Calculated properties

a-InGaZnO$_{4}$ at a low density of 5.53 g/cm³, 13 O atoms (those within 4 Å of the defect) at an O vacancy (charge 0; the missing O was bonded to 2 In and 1 Ga; nearest metals Ga at 1.8 Å, In at 1.8 Å, In at 2.7 Å, Ga at 2.9 Å and Zn at 3.3 Å) by DFT-r2SCAN (remark: not checked against measurements; a learned potential made the glass) -> mean initial-state ΔE$_{B}$(O 1s) relative to the same atoms with no defect 0.01 eV